Simulation summary

formula; system; method; remark; isotropic ⁷³Ge hyperfine constant [MHz]; uniaxial part (A∥ − A_iso)/2 of the Ge-73 hyperfine tensor [MHz]
diamond-cubic germanium; Si_Ge-S_Ge pair, at the measured lattice, charge +1, spin 1/2, about Cs symmetry, nucleus: Ge with 4 Ge at 2.44 to 2.45 Å, 6.09 Å from the atom with the most spin, mean of 2 alike; DFT-HSE06; the isotropic part lacks core polarization; -11.6; -1.13